Computed values

According to r2SCAN+rVV10, against HSE06's band edges, an interstitial hydrogen atom in AlCd₂CuTe₄ [I-42m, tetragonal] has a donor ionization energy of 1.03 eV, an acceptor level above the VBM of 0.81 eV, an energy separation between the deepest defect level and the nearest band edge of 0.81 eV and a formation energy of H_i⁺ at the VBM of 1.06 eV.